Relaxed structures from a DFT study of one Sr atom on free-standing monolayer 1T-PtS2 with two S vacancies, one in each face and as close as they can be

They can include metastable forms and reference structures, such as a clean host or a free molecule. Learned potentials proposed many of the starting structures, and made any amorphous part.

A slab (Pt16S30Sr), relaxed in r2SCAN+rVV10:
47
Lattice="14.0943 0 0 -7.0471 12.206 0 0 0 16" pbc="T T F"
S 0.846 2.536 6.254
S -0.898 5.595 6.314
S 2.659 5.602 6.332
S 0.863 8.656 6.317
S 4.445 8.673 6.344
S -4.563 11.716 6.289
S 2.684 11.721 6.349
S 7.911 2.511 6.449
S 11.499 2.462 6.376
S 4.449 2.562 6.369
S 6.184 5.613 6.424
S 9.661 5.605 6.397
S -2.685 8.651 6.399
S -0.968 11.721 6.368
S 7.966 8.729 6.472
Pt 7.524 10.932 7.137
Pt 2.517 1.535 7.483
Pt 0.866 4.565 7.527
Pt -0.693 1.405 7.558
Pt 11.474 4.532 7.582
Pt 4.392 4.575 7.623
Pt -0.891 7.625 7.581
Pt 2.649 7.651 7.565
Pt 6.193 7.657 7.641
Pt -2.72 10.669 7.631
Pt 0.859 10.69 7.568
Pt 4.41 10.694 7.627
Pt 6.129 1.522 7.67
Pt 9.747 1.507 7.652
Pt 7.93 4.566 7.668
Pt -4.397 7.626 7.699
S 6.22 9.8 8.735
S 11.61 0.487 8.816
S 2.582 3.528 8.796
S -0.841 3.571 8.825
S -2.602 6.539 8.846
S 0.879 6.617 8.812
S 4.389 6.634 8.845
S -0.885 9.673 8.82
S 2.61 9.676 8.793
S 4.241 0.513 8.863
S 7.931 0.487 8.87
S 9.73 3.545 8.883
S 6.145 3.562 8.912
S 7.921 6.609 8.917
S -4.048 9.438 9.186
Sr -5.605 11.736 9.746

A slab (Pt16S30Sr), relaxed in r2SCAN+rVV10:
47
Lattice="14.0943 0 0 -7.0471 12.206 0 0 0 16" pbc="T T F"
S 0.871 2.493 6.205
S 11.277 2.616 6.152
S -0.882 5.584 6.232
S 7.903 8.5 6.179
S -2.649 8.648 6.234
S 0.909 8.66 6.241
S -4.434 11.706 6.197
S 7.941 2.533 6.342
S 4.428 2.561 6.312
S 2.666 5.596 6.282
S 9.69 5.603 6.308
S 4.46 8.702 6.306
S -0.863 11.719 6.277
S 2.714 11.72 6.301
S 6.157 5.625 6.35
Pt 2.598 1.488 7.413
Pt -0.75 1.452 7.474
Pt 0.878 4.555 7.462
Pt 11.456 4.561 7.501
Pt -4.415 7.649 7.508
Pt -0.873 7.631 7.472
Pt 2.669 7.651 7.506
Pt -2.653 10.687 7.462
Pt 0.914 10.693 7.504
Pt -6.147 10.839 7.472
Pt 6.155 1.527 7.564
Pt 9.716 1.538 7.564
Pt 4.396 4.568 7.569
Pt 7.932 4.586 7.561
Pt 6.188 7.66 7.574
Pt 4.469 10.724 7.57
S 11.591 0.538 8.731
S -0.855 3.509 8.689
S 0.879 6.612 8.729
S -4.419 9.716 8.704
S -0.875 9.657 8.731
S 6.263 9.792 8.735
S 4.323 0.479 8.754
S 7.937 0.493 8.803
S 2.575 3.492 8.754
S 6.166 3.561 8.823
S 9.711 3.575 8.793
S -2.614 6.629 8.755
S 4.396 6.631 8.807
S 7.951 6.632 8.8
S 2.635 9.659 8.76
Sr 0.414 0.261 9.848

A slab (Pt16S30Sr), relaxed in r2SCAN+rVV10:
47
Lattice="14.0943 0 0 -7.0471 12.206 0 0 0 16" pbc="T T F"
Sr 13.609 0.437 6.369
S 1.095 2.74 6.57
S 4.498 2.572 6.747
S 2.72 5.623 6.709
S 6.244 5.542 6.815
S -0.917 5.628 6.823
S 7.898 8.584 6.839
S -2.686 8.657 6.795
S 0.885 8.659 6.757
S 4.494 8.651 6.813
S -0.911 11.712 6.786
S 8.006 2.521 6.921
S 9.708 5.548 6.906
S -4.625 11.675 6.862
S 2.74 11.702 6.911
S 11.642 2.413 7.364
Pt 2.614 1.548 7.931
Pt 4.42 4.555 8.022
Pt 0.935 4.659 7.971
Pt 2.665 7.636 7.998
Pt -0.89 7.673 8.036
Pt -2.716 10.699 8.021
Pt 0.878 10.677 8.034
Pt 6.143 1.513 8.076
Pt 6.185 7.585 8.107
Pt 9.676 7.648 8.096
Pt -2.591 4.632 8.208
Pt 7.953 4.551 8.153
Pt 4.477 10.571 8.193
Pt 7.797 10.575 8.202
Pt 9.684 1.453 8.273
S 4.287 0.531 9.245
Pt 12.764 1.779 9.231
S 2.636 3.557 9.211
S 6.142 3.538 9.34
S 4.384 6.58 9.282
S -2.633 6.687 9.329
S 0.904 6.657 9.25
S 2.536 9.594 9.327
S -0.922 9.711 9.25
S 7.846 0.451 9.357
S 7.94 6.598 9.376
S 6.153 9.563 9.434
S -4.363 9.666 9.359
S 9.696 3.565 9.485
S -0.668 3.906 9.485
S 11.271 0.171 9.631

A slab (Pt16S30Sr), relaxed in r2SCAN+rVV10:
47
Lattice="14.0943 0 0 -7.0471 12.206 0 0 0 16" pbc="T T F"
S 0.833 2.359 6.285
S -2.638 8.589 6.311
S 0.894 8.584 6.315
S 4.459 8.625 6.345
S -4.416 11.629 6.251
S -0.853 11.665 6.331
S 2.701 11.676 6.342
S 4.455 2.527 6.369
S 7.966 2.504 6.424
S -0.885 5.514 6.397
S 2.633 5.466 6.366
S 9.698 5.521 6.395
S 6.144 5.55 6.447
S 7.895 8.682 6.372
S 11.557 2.493 6.469
Pt 13.247 1.017 7.137
Pt 2.599 1.371 7.48
Pt -2.648 10.632 7.525
Pt 6.171 1.473 7.622
Pt 9.742 1.492 7.64
Pt 0.846 4.475 7.63
Pt -0.876 7.581 7.579
Pt 2.654 7.563 7.565
Pt 6.192 7.643 7.648
Pt 9.675 7.627 7.579
Pt 0.917 10.632 7.563
Pt 4.434 10.633 7.623
Pt -6.165 10.855 7.552
Pt 4.396 4.503 7.668
Pt 7.933 4.54 7.666
Pt 11.466 4.543 7.697
S 11.612 0.443 8.733
S 4.357 0.429 8.794
S 7.954 0.441 8.843
S -2.671 6.641 8.845
S 0.901 6.563 8.82
S -0.864 9.617 8.811
S 2.651 9.587 8.791
S -4.365 9.651 8.82
S 6.24 9.766 8.812
S 2.578 3.374 8.861
S 6.17 3.497 8.91
S 9.698 3.513 8.916
S 4.402 6.582 8.867
S 7.949 6.61 8.88
S -0.884 3.942 9.184
Sr 0.323 1.445 9.749

A slab (Pt16S30Sr), relaxed in r2SCAN+rVV10:
47
Lattice="14.0943 0 0 -7.0471 12.206 0 0 0 16" pbc="T T F"
S -4.074 12.079 6.228
S 7.806 8.191 6.346
Pt -5.461 10.287 6.389
S -2.593 8.599 6.528
S 4.658 2.692 6.594
S 0.923 2.627 6.719
S 6.197 5.549 6.737
S 2.651 5.582 6.743
S 0.881 8.652 6.74
S -0.75 11.753 6.66
S 9.768 5.447 6.8
S -0.908 5.555 6.832
S 4.396 8.708 6.795
S 8.103 2.518 6.865
S 2.683 11.701 6.972
S 11.734 2.34 7.54
Pt -2.622 10.752 7.695
Pt 2.717 1.639 7.783
Pt 9.666 7.589 7.784
Sr 0.001 0.004 7.997
Pt 6.215 1.547 7.959
Pt 0.89 4.601 8.047
Pt 4.43 4.585 7.997
Pt 7.959 4.562 8.048
Pt 2.623 7.628 8.004
Pt 6.163 7.611 7.952
Pt -0.906 7.65 7.952
Pt 0.838 10.665 8.042
Pt -2.612 4.623 8.216
Pt 4.336 10.574 8.216
Pt 9.675 1.461 8.306
S -4.681 9.872 8.46
S 4.369 0.512 9.028
S -1.05 9.694 9.136
S 2.657 3.504 9.205
S 7.96 6.657 9.168
S -2.715 6.765 9.2
S 7.803 0.46 9.342
S 6.172 3.561 9.261
S 4.402 6.631 9.257
S 0.856 6.663 9.263
S 6.13 9.586 9.28
S 2.396 9.52 9.407
S 9.646 3.613 9.472
Pt 12.514 1.925 9.611
S -0.753 4.021 9.654
S 11.127 0.133 9.772

A slab (Pt16S30Sr), relaxed in r2SCAN+rVV10:
47
Lattice="14.0943 0 0 -7.0471 12.206 0 0 0 16" pbc="T T F"
S 2.668 5.49 5.949
S -2.631 8.634 5.939
S 0.901 8.622 5.917
S 4.487 8.583 5.881
S 7.939 8.635 5.932
S -4.465 11.711 5.928
S 0.863 2.478 6.03
S 4.476 2.506 6.001
S 6.249 5.501 6.001
S 9.766 5.513 6.049
S -0.856 11.698 5.959
S 2.734 11.696 5.962
S 8.035 2.494 6.069
S -0.88 5.562 6.057
S 11.673 2.505 6.213
Pt -0.685 1.234 7.119
Pt 2.685 7.588 7.136
Pt -6.209 10.76 7.135
Pt 2.615 1.48 7.16
Pt 4.432 4.516 7.238
Pt -4.393 7.647 7.205
Pt -0.854 7.64 7.209
Pt 6.221 7.6 7.191
Pt 4.482 10.554 7.155
Pt -2.663 10.682 7.16
Pt 0.933 10.658 7.171
Pt 6.197 1.486 7.26
Pt 9.819 1.462 7.309
Pt 7.965 4.543 7.294
Pt 0.924 4.566 7.267
Pt -2.564 4.593 7.403
S 11.672 0.286 8.371
S 4.375 0.47 8.444
S 4.432 6.591 8.423
S 0.949 6.668 8.449
S 2.607 9.562 8.426
S -4.412 9.696 8.404
S -0.858 9.672 8.424
S 6.229 9.664 8.371
S 7.992 0.445 8.476
S 2.659 3.491 8.476
S 6.189 3.523 8.521
S 7.963 6.615 8.484
S -2.641 6.715 8.505
S 9.719 3.524 8.607
S -0.743 4.113 8.879
Sr 11.764 2.352 10.119
